When cubic Tl2SrO4 (space group Fd-3m, cubic) is calculated with r2SCAN+rVV10, the magnetization M is 0.00 Bohr magnetons per atom.
We ran r2SCAN meta-GGA on monoclinic ZrTi3N5 (space group Cm, monoclinic) and found that its magnetization M is 0.00 Bohr magnetons per atom.
When monoclinic Cs2Al4O7 (space group C2, monoclinic) is calculated with r2SCAN meta-GGA, the formation energy is -2.92 eV/atom.
We ran DFT (PBE) on hexagonal EuPt3In2 (space group P6/mmm, hexagonal) and found that its magnetization M is 1.15 Bohr magnetons per atom.